{"formula": "RbCu3Te2", "sg": "C2/m", "xc": "r²SCAN+rVV10", "elongation of the Wulff shape": 1.14, "equilibrium crystal shape (ECS) flatness": 1.07, "relative area of the most exposed facet family in the Wulff construction [%]": 26, "average surface energy γ_avg of the Wulff particle [J m⁻²]": 0.43, "formation energy E_f of 5 nm NPs [eV per atom]": -0.308, "sphericity Ψ of the equilibrium particle shape": 0.937}
{"formula": "SrNb2O6", "sg": "P21/c", "case": "(101) surface", "xc": "r2SCAN", "γ_surf [J m⁻²]": 1.0}
{"formula": "Hf3SnO8", "sg": "P-1", "xc": "r2SCAN", "cell volume per atom [Å³ per atom]": 12}
{"formula": "PrEuPd4", "sg": "F-43m", "xc": "r2SCAN", "remark": "4f moments left out", "magnetic moment [μ_B/atom]": 1.2}
{"formula": "Co4Au5", "sg": "I4/mmm", "case": "(100) face", "xc": "r2SCAN", "work function Φ [eV]": 4.7}
{"formula": "SmTiCo11", "sg": "Imm2", "case": "(001) face", "xc": "r2SCAN", "γ_surf [J m⁻²]": 2.2}
{"formula": "KTlS", "sg": "P2_1/m", "case": "(10-1) face", "xc": "r²SCAN+rVV10", "γ_surf [J m⁻²]": 0.2}
{"formula": "LaGeS3", "sg": "P21/c", "xc": "r²SCAN+rVV10", "self-trapped hole level depth [eV]": 0.68, "energy gain upon hole self-trapping [eV]": 0.13}
{"formula": "BaAg2SiTe4", "sg": "I222", "xc": "HSE06", "calculated bandgap [eV]": 0.4}
{"formula": "ZrRu3B", "sg": "Pm-3m", "case": "(100) face", "xc": "the study of adsorption in the RPA (on RPBE's orbitals and structures)", "RPA energy of CO bound to a single surface atom minus that at its lowest-energy other site [eV]": 0.27}
{"formula": "Zn3TeS2", "sg": "Cc", "xc": "r²SCAN+rVV10", "formation energy [eV per atom]": -0.8}
{"formula": "DyPd7Au4", "sg": "P-1", "case": "face: (0 0 1)", "xc": "r2SCAN", "remark": "on (001)", "U_PZC from r2SCAN [V]": 0.36, "EDL capacitance computed with the r2SCAN functional [μF/cm²]": 14.1}